When Mn₂Pd₃ [Cmcm] is calculated with r²SCAN, the shear modulus is 65 GPa and the Young's modulus is 169 GPa.
We ran r²SCAN on NbO [Pm3̄m] and found that its shear modulus is 158 GPa and its Young's modulus is 394 GPa.
When YFeAl [Imma] is calculated with r²SCAN, the shear modulus is 54 GPa and the Young's modulus is 134 GPa.
We ran r²SCAN+U on CuMn₂(PO₄)₂ [P2₁/c] and found that its shear modulus is 37 GPa and its Young's modulus is 98 GPa.
When Mg2BeN2 [I4/mmm] is calculated with r²SCAN, the shear modulus is 69 GPa and the Young's modulus is 175 GPa.
We ran r²SCAN on alpha-Sr2VO4 [I4/mmm] and found that its shear modulus is 79 GPa and its Young's modulus is 201 GPa.
When Ti₉O₂N₄ [P3̄c1] is calculated with r²SCAN, the shear modulus is 138 GPa and the Young's modulus is 345 GPa.
When Mn₅CrO₈ [C2/m] is calculated with r²SCAN+U, the shear modulus is 53 GPa and the Young's modulus is 143 GPa.
We ran r²SCAN on Ca₂NiSi [R3m] and found that its shear modulus is 14 GPa and its Young's modulus is 38 GPa.
When rhombohedral BaTiO₃ is calculated with r²SCAN, the shear modulus is 52 GPa and the Young's modulus is 137 GPa. Experimentally, BaTiO3 (P4mm) has a shear modulus of 38 GPa (ceramic, 298 K, about 99% dense, ultrasonic) and a Young's modulus of 110 GPa (ceramic, poled).
We ran r²SCAN on Fe₄Co₈GaSi₃ [Pm3̄m] and found that its shear modulus is 121 GPa and its Young's modulus is 308 GPa.
When Si₂BP [P222₁] is calculated with r²SCAN+rVV10, the shear modulus is 99 GPa and the Young's modulus is 234 GPa.
When chalcopyrite AgAlSe₂ is calculated with r²SCAN, the shear modulus is 18 GPa and the Young's modulus is 48 GPa.
When Th₅Si₆ [Cmmm] is calculated with r²SCAN, the shear modulus is 45 GPa and the Young's modulus is 117 GPa.
When ZrTi2Ge [Cmcm] is calculated with r²SCAN, the shear modulus is 72 GPa and the Young's modulus is 182 GPa.
When Fe₃Co₇ [C2/m] is calculated with r²SCAN, the shear modulus is 110 GPa and the Young's modulus is 280 GPa.
We ran r²SCAN on ScAl₂CON [R3̄m] and found that its shear modulus is 135 GPa and its Young's modulus is 327 GPa.
We ran r²SCAN on chalcopyrite CuGaTe2 [I-42d] and found that its shear modulus is 28 GPa and its Young's modulus is 72 GPa. In the lab, it shows a Young's modulus of 60.4 GPa (chalcopyrite, ultrasound).
We ran r²SCAN on Sc₃Ni₂Si₃ [Cmcm] and found that its shear modulus is 82 GPa and its Young's modulus is 203 GPa.
When Cs₂Ba(SeO₃)₂ [R3̄m] is calculated with r²SCAN, the shear modulus is 12 GPa and the Young's modulus is 32 GPa.
When LuPdGe [P6̄2m] is calculated with r²SCAN, the shear modulus is 58 GPa and the Young's modulus is 151 GPa.
When BiInSeS₂ [P2₁/m] is calculated with r²SCAN, the shear modulus is 15 GPa and the Young's modulus is 39 GPa.
We ran r²SCAN on La₂InN [Cmcm] and found that its shear modulus is 32 GPa and its Young's modulus is 83 GPa.
When Zn₂TiO₄ [P4₃22] is calculated with r²SCAN, the shear modulus is 66 GPa and the Young's modulus is 175 GPa.